When a neutral Al-on-As antisite (site 5 of 5) in In4Al2PAs5 in P3m1 (36-atom cell, from the pure elements) is calculated with WC (remark: doubtful: it includes the strain energy of another functional's geometry), the E<sub>form</sub> is 2.5 eV.